Simulation summary

W on Ru(0001)-supported pseudomorphic bilayer Ag (one adatom) by GGA-PBEsol (remark: the same calculation in r2SCAN+rVV10 missed its lab check on metal adatoms; the adatom is metastable, as it's lower once it enters or rearranges the surface; the adatom is partly embedded, or the surface buckles under it; the added element's arrangement is assumed) -> adsorption energy referenced to the isolated gas-phase atom (negative if bound) -2.856 eV
zincblende InP, interstitial platinum (Pt_i) diffusion, path: the lowest for long-range travel, charge 0 by HSE (remark: the same calculation in r2SCAN missed its lab check) -> migration volume ΔV_m = ∂E_m/∂P -2.5 Å3, dE_m/dε for in-plane biaxial strain, (001) plane (ε > 0 in tension, min. over orientations) 8 meV/%, dE_m/dε for in-plane biaxial strain, (001) plane (ε > 0 in tension, max. over orientations) 11 meV/%, min. dE_m/dε over orientations (uniaxial stress ∥ [110], tensile ε > 0) -26 meV/%, maximum strain derivative of the migration barrier over orientations, uniaxial stress along [110] (tensile strain positive) 34 meV/%
B at the coincidence interface of Mo(110) with β-Si3N4(0001), one solute atom per 1.05 nm², matched at 15:2 surface cells, rotated by 19.5°, Si3N4 strained by 3.6% and 1.5% by GGA-PBEsol (remark: the same calculation in r2SCAN missed its lab check; an idealized interface, with no sites tried inside the Si3N4; the fracture surfaces are metastable) -> effect of solute on work of separation, per solute atom, Rice-Wang (positive = cohesion-enhancing, negative = embrittling), Mo-side fracture surface carrying the solute 0.44 eV
gaseous [Al(NMe2)3]2, name: tris(dimethylamido)aluminium dimer by binary-encounter-Bethe (BEB) theory on G0W0 levels//ωB97X-D3(BJ) (remark: not checked against measurements) -> electron-impact total ionization cross section (TICS) at 8 eV 0.124 Å², electron-impact total ionization cross section (TICS) at 10 eV 1.76 Å², electron-impact total ionization cross section (TICS) at 12 eV 3.94 Å², electron-impact total ionization cross section (TICS) at 15 eV 9.51 Å², electron-impact total ionization cross section (TICS) at 20 eV 22.4 Å², electron-impact total ionization cross section (TICS) at 30 eV 41.0 Å²
extra Be atom in fluorosilicate glass (SiOF) with 7% F, charge state 0, averaged over cells by r²SCAN (remark: the glass is a bond-switching model) -> atoms-in-molecules charge of Be in the pre-migration state 1.77 e, N↑ − N↓ in the initial state of migration 0.0 Bohr magnetons, NN distance of Be (initial state, IS, of the migration path) 1.43 Å, E_strain of the glass (initial state of migration) 9.94 eV
bilayer of GaSe-type Ga2SSe (S-Ga-Ga-Se from the bottom) on H-MoTe2 sliding from AbA BaaB to AbA CbbC stacking, anion positions in capital letters, lowest plane first, strained to remove the lattice mismatch by HSE06-D3(BJ) on r2SCAN+rVV10 geometries (remark: not checked against measurements) -> change in the electrostatic potential jump, upper minus lower vacuum 16.1 mV, switchable out-of-plane polarization P_2D (half the absolute change in dipole per area) 0.071 pC/m
lithium-substituted zincblende ZnO with a cation-site dopant fraction of 8.33% balanced by vacancies at 4.17% of the oxygen positions, unstressed, disorder represented by a single Zn44Li4O46 quasirandom cell by r2SCAN+rVV10 -> ECN(Zn) 3.9, mean Zn bond length 1.957 Å, ECN(Li) 3.2, mean Li bond length 1.886 Å, ECN(O) 4.0, mean O bond length 1.952 Å
O3 W1 (P2_1/c, No. 14), selenium atom occupying an oxygen lattice site, site 4e (2 × W, mean bond length 1.97 Å) by DD-RSH-CAM (remark: this charge state isn't settled) -> shortest Se–W bond length, q = 0 2.28 Å, Se off-site displacement, q = 0 0.89 Å
a-Si2N2O (1.7 NH2 nm⁻², 3.4 OH nm⁻², 3.4 NH nm⁻²), etch step (*NH)2(*O)SiF + HF(g) → (*NH)(*O)SiF2 + *NH2 (HF breaking the Si-N back bond), cleaving the 1.71 Å bond of the Si initially bound to F, O, N and N at 1.59, 1.64, 1.69 and 1.71 Å, respectively, 1.18 nm² slab cell by transition-state theory on rev-vdW-DF2//r2SCAN+rVV10 (remark: r2SCAN+rVV10 missed its lab check on barriers; a higher saddle may lie on the way; its edge-sharing tetrahedra may be unusually reactive; one patch of a glass that a learned potential made; one site of one small amorphous model; the surface is metastable, as it has a lower form) -> log10 of the forward rate constant (s⁻¹) at 25 °C, starting from the adsorbed reactant -8.1, log10 of the forward rate constant (s⁻¹) at 250 °C, starting from the adsorbed reactant 0.8, log10 of the forward rate constant (s⁻¹) at 600 °C, starting from the adsorbed reactant 5.5
elementary step MoF5* → MoF4* + F* on CH3-covered Mo(110) with 7.1 preadsorbed CH3 per nm², supercell area of 1.12 nm² by harmonic transition-state theory on RPBE//rev-vdW-DF2 (remark: the barrier may be too high, as the path starts above the reactants' lowest state; may be too fast, as any rise to the separated fragments isn't counted) -> base-10 logarithm of the reaction probability per incident gas molecule at 300 °C, if not blocked by the layer -8.9
c-In2O3, beryllium atom occupying an indium lattice site, charge 0, spin 1/2, on the In site with 6 O at a mean 2.19 Å, about C1 symmetry, nucleus: O with 4 In at 2.16 to 2.28 Å, 2.62 Å from the atom with the most spin by PBEsol on HSE06 geometries (remark: a lower, rearranged state exists) -> ¹⁷O hyperfine coupling (A_xx + A_yy + A_zz)/3 -9.94 MHz, A_dip(¹⁷O) (A∥ = A_iso + 2A_dip) -24.5 MHz, nuclear quadrupole coupling constant of ¹⁷O -1.75 MHz, ∫(ρ↑ − ρ↓) dV over the atom's Voronoi cell 0.153 electrons
amorphous oxide of In and Zn in the atomic ratio 1:3, O atom (bonded to 4 Zn; 3.49 Å from the defect) at interstitial H (charge +1; as a hydroxyl; nearest metals Zn at 2.3 Å, Zn at 2.4 Å, Zn at 2.5 Å, Zn at 2.8 Å and In at 3.3 Å) by r²SCAN (remark: such values missed their lab check; a learned potential made the glass; includes a lasting rearrangement of the glass) -> ¹⁷O quadrupole coupling constant (C_Q) 1.94 MHz, asymmetry parameter of the nuclear quadrupole interaction 0.70
Al1 Ir1 (Pm-3m, No. 221), chromium atom occupying an aluminum lattice site by r²SCAN (remark: not checked against measurements; the ideal crystal is unstable in this method) -> solution energy of Cr relative to bulk Cr and bulk Al 1.60 eV
cristobalite-like GeSe2 (I-42d, No. 122), tin atom occupying a selenium lattice site, chemical potentials referenced to the elemental phases by HSE (remark: not checked against measurements) -> defect formation energy at the valence band maximum (q = +2) -0.04 eV
diamond cubic Si, substitutional sulfur impurity paired with a substitutional sulfur impurity, charge +1, spin 1/2, about D3d symmetry, nucleus: Si with 4 Si at 2.35 to 2.36 Å, 3.86 Å from the atom with the most spin, mean of 6 alike by r2SCAN on HSE06 geometries (remark: probably depends on the cell's size; sensitive to the k-mesh; the isotropic part lacks core polarization) -> ²⁹Si a_iso -13.3 MHz, anisotropic HF interaction constant b for ²⁹Si (defined by A∥ = a + 2b) -0.47 MHz
Mn at the coincidence interface of Rh(111) with N-terminated WC-type TaN(0001), substituting for Rh 0.8 Å from the interface plane, one solute atom per 1.00 nm², matched at 16:13 surface cells, rotated by 13.9°, TaN strained by 1.5% and 1.5% by r²SCAN (remark: not checked against measurements; an idealized interface, with no sites tried inside the TaN) -> energy change on moving the solute from a substitutional site in bulk Rh to the segregation site -0.56 eV
antipolar orthorhombic (Pbca) ZrO2 doped with 12.5 cat.% Gd, charge-compensated by oxygen vacancies on 3.12% of the O sites, epitaxially strained to the (001) plane of the polar phase at +2% biaxial strain, in its own lowest-energy orientation, single Zr28Gd4O62 SQS by HSE06 on r2SCAN+rVV10 geometries (remark: not checked against measurements; 4f levels left out) -> calculated band gap E_g (counting any defect levels) 5.21 eV
HCOOH(a) → CHOH(a) + O(a) on Rh(111) precovered with 1.3 hexafluoroacetylacetonato ligands/nm², 1.57 nm² cell, hfac: hexafluoroacetylacetonate by harmonic transition-state theory on rev-vdW-DF2 (remark: this method missed its lab check on clean surfaces' barriers; the barrier may be too high, as the path starts above the reactants' lowest state; any barrier to entering the layer is left out) -> base-10 logarithm of the reaction probability per incident gas molecule at 300 °C, if not blocked by the layer -6.1
diamond-cubic Ge, substitutional ruthenium impurity, spin-1/2 defect with charge -1, symmetry close to C3v, in the experimental host lattice by PBEsol on HSE06 geometries (remark: sensitive to the k-mesh) -> total spin-up minus spin-down population of the Ge atoms 0.81 electrons, total spin-up minus spin-down population of the Ru atoms 0.19 electrons
a-In–Ga–Zn–O with cation ratio In:Ga:Zn = 1:3:6, O atom (bonded to 1 In and 2 Ga; 3.49 Å from the defect) at an O vacancy with one H 2.4 Å away (charge -1; as H on metal; the missing O was bonded to 2 In, 1 Ga and 1 Zn; the metals nearest to the vacant site are In at 1.7 Å, Ga at 1.9 Å, Zn at 2.3 Å, In at 2.6 Å and Zn at 3.4 Å) by LAK on r2SCAN geometries (remark: such values missed their lab check; a learned potential made the glass; it may ionize in a larger cell; metals trap two of the electrons, and in HSE06 such forms are almost never as stable as charge +1) -> ¹⁷O quadrupole coupling constant (C_Q) 4.13 MHz
amorphous In-Zn oxide (In:Zn = 2:1), O atom (bonded to 3 In and 1 Zn at 2.03 to 2.31 Å), defect-free, quenched sample 4 by r²SCAN (remark: such values missed their lab check; a learned potential made the glass) -> ¹⁷O quadrupole coupling constant (C_Q) 2.83 MHz, asymmetry parameter of the nuclear quadrupole interaction 0.48
(101) surface of α-cristobalite SiO2 with 4.9 Q³ silanols/nm², band of the N-H stretch of NH bonded to Mo and N (mixed with the symmetric N-H stretch of weakly hydrogen-bonded NH2 bonded to N; one mode per cell) at the reacting site after the step O-MoCl4* + N2H4 → O-MoCl3(NHNH2)* + HCl (earlier: MoCl5 binds at O-H and loses Cl as HCl), 1.6 nm² surface cell by r2SCAN+rVV10 (remark: such values missed their lab check in r2SCAN+rVV10; the product may have lower forms; rough for a hydrogen-bonded group) -> Morse-estimated fundamental ν_01 3267 cm-1
Ta/Ir(111) (single adatom, 1.5% biaxial compression) by GGA-PBEsol (remark: the same calculation in r2SCAN+rVV10 missed its lab check on metal adatoms) -> adsorption energy referenced to the isolated gas-phase atom (negative if bound) -8.596 eV
bare hexagonal La2O3(0001) after exchange of 1.7 O/nm², each for 2 Br, 1.20 nm² supercell by r2SCAN+rVV10 -> valence band edge of the top half of the slab, referenced to the vacuum level -6.97 eV, E_LUMO − E_vac for the upper half of the slab -2.87 eV